First-principles data

Calculations on Nb5Se4 in I4/m, No. 87 with HSE12 yield a density of states within about 0.4 eV of the Fermi level of 0.351 states/eV per atom.
With hybrid DFT (HSE06), we obtain for B-site Al in Sr2Pt6BSb in R-3m, No. 166 (1 in 4) a density of states within about 0.4 eV of the Fermi level of 0.321 states/eV per atom.
Calculations on a neutral Ru vacancy in BaRuRhP2 in I-4m2 (25-atom cell) with r2SCAN+SOC yield a density of states within about 0.4 eV of the Fermi level of 0.398 states/eV per atom.
With hybrid DFT (HSE06), we obtain for Pd2Sn2Te5Se3 in P1, No. 1 a density of states within about 0.4 eV of the Fermi level of 0.402 states/eV per atom.